[CHGNet 0.3.0 (machine-learned potential)] Na2GeN2 (space group I4/mmm), -1.5% biaxial strain in the (100) plane: strain energy = 2.147 meV atom⁻¹, average in-plane stress (tensile positive) = -1.443 GPa